TPSS gives Y3ScC2Te2 (P3m1) a DOS near E_F (about ±0.2 eV) of 0.182 states/eV per atom. r2SCAN+rVV10 predicts that PdSiS₃ (C2/m) has an atomic volume of 21 A^3/atom. MACE-MPA-0 (machine-learned potential) gives LiZnAs (R3̄m) (remark: doubtful: it includes the strain energy of another functional's geometry) an E_form of -0.4 eV per atom. HSE06 predicts that AlNbO₄ (Cmmm) has an E_form of -2.9 eV per atom. r2SCAN gives Pt₅InGa (P4/mmm) a DOS near E_F (about ±0.2 eV) of 0.641 states/eV per atom. PBEsol gives SrCaMn₄Ge₄ (Cmmm) a lowest zone-center optical phonon frequency (negative if imaginary) of 79.47 cm-1. PBEsol predicts that MgCdTe₂ (P4̄m2) (at 0.5 GPa) (remark: without LO-TO splitting) has a highest phonon wavenumber at q = 0 (without LO–TO splitting) of 260 cm-1. PET-OMat-S (machine-learned potential) gives LuCu₂GaS₄ (I4̄) (remark: without LO-TO splitting) a highest phonon wavenumber at q = 0 (without LO–TO splitting) of 326 cm-1. PBEsol gives BaAgI2Br (C2) a bulk modulus B_0 of 21 GPa. LDA predicts that AgCo₄Sn (F4̄3m) has a total magnetic moment per atom of 0.9 μ_B/atom. PBEsol predicts that NbPdAl (P6₃/mmc) has a bulk modulus B_0 of 176 GPa. HSE06 gives CaZn₃O₄ (P4̄m2) a calculated minimum direct band gap of 2.768 eV. HSE06 gives W₄Pd (Fmmm) a calculated energy band gap of 0.0 eV. OFR2 predicts that LaYGaSi (F-43m) has an atomic volume of 24 A^3/atom. TASK gives GaSb2O4Br (P4/mmm) (on the lattice of InSb2O4Br) an energy at which optical absorption first reaches 10 per micrometre of 3.798 eV, a spectral reflectance at 589 nm of 15.99 %, an index of refraction at 589 nm of 2.332, an extinction coefficient at 589 nm of 0.000, an index of refraction at 193 nm of 2.973 and an extinction coefficient at 193 nm of 1.907. LDA predicts that ScInGaN₃ (P3m1) has a conduction-band effective mass of 0.35 m₀. HSE03 gives SnGe2C (R3m) an atomic volume of 19 A^3/atom. vdW-DF-cx gives Ag₂Se (P3̄m1) (remark: doubtful: it relaxed to a cell whose proportions differ from the given one's by over 8%) a lowest zone-center optical phonon frequency (negative if imaginary) of 59.44 cm-1. rSCAN predicts that Mg₃ZnS₂Te₂ (Pmm2) (remark: doubtful: it includes the strain energy of another functional's geometry) has an E_form of -1.2 eV per atom. r2SCAN gives Ca2IrCuN2 (Pmmm) a DOS near E_F (about ±0.2 eV) of 0.268 states/eV per atom, a direction-averaged ω_p of 4.322 eV and an orientationally averaged ρλ figure of merit of 24.64 10⁻¹⁶ Ω m². PBEsol+D3 predicts that LiLa₂CuO₂S₂ (P4̄m2) has a calculated minimum direct band gap of 2.110 eV. TM gives Bi₂AsSeS (C2/m) (remark: doubtful: the gap is so narrow that the bands may be inverted) a conduction-band effective mass of 0.21 m₀. mBEEF gives BaAgO₂ (Cmcm) (remark: doubtful: it includes the strain energy of another functional's geometry) an E_form of -1.5 eV per atom. r2SCAN gives Mg₂CdZnS₄ (Cm) a conduction-band effective mass of 0.24 m₀.